Computed values

1. 4H-SiC, (Mg_Si–As_Si) defect complex, 4H polytype, charge +1, spin 1, on the hexagonal site of Si and the quasi-cubic site of Si, about Cs symmetry, nucleus: Mg with 4 C at 2.07 to 2.13 Å, part of the defect, 2.13 Å from the atom with the most spin: DFT-HSE06 (remark: the isotropic part lacks core polarization) isotropic ²⁵Mg hyperfine coupling a 8.93 MHz, axial ²⁵Mg hyperfine coupling b (A∥ = a + 2b) 1.84 MHz
2. MgO, Ag_Mg defect, charge +2, spin 1/2, about D4h symmetry, nucleus: Mg with 6 O at 2.04 to 2.11 Å, 4.28 Å from the atom with the most spin, mean of 2 alike: PBEsol on HSE06 geometries (remark: the isotropic part lacks core polarization) isotropic ²⁵Mg hyperfine coupling a -1.70 MHz, axial ²⁵Mg hyperfine coupling b (A∥ = a + 2b) -0.53 MHz
3. sapphire (Al2O3), (Mg_Al–C_Al) defect complex, charge +1, spin 1/2, about C1 symmetry, nucleus: Mg with 6 O at 1.94 to 2.27 Å, part of the defect, 1.96 Å from the atom with the most spin: DFT-HSE06 (remark: the isotropic part lacks core polarization) isotropic ²⁵Mg hyperfine coupling a 2.83 MHz, axial ²⁵Mg hyperfine coupling b (A∥ = a + 2b) -0.32 MHz
4. wurtzite GaN in P63mc, Mg on Ga's site next to Mg on Ga's site, charge -1, spin 1/2, about Cs symmetry, nucleus: Mg with 4 N at 2.01 to 2.10 Å, part of the defect, 2.1 Å from the atom with the most spin: PBEsol on HSE06 geometries (remark: the isotropic part lacks core polarization) isotropic ²⁵Mg hyperfine coupling a 2.66 MHz, axial ²⁵Mg hyperfine coupling b (A∥ = a + 2b) -0.82 MHz
5. c-BN, (Mg_B–C_B) defect complex, charge -1, spin 1/2, about C1 symmetry, nucleus: Mg with 4 N at 1.82 to 1.84 Å, part of the defect, 2.61 Å from the atom with the most spin: PBEsol on HSE06 geometries (remark: this charge is never the stable one; the isotropic part lacks core polarization) isotropic ²⁵Mg hyperfine coupling a -1.25 MHz, axial ²⁵Mg hyperfine coupling b (A∥ = a + 2b) -0.35 MHz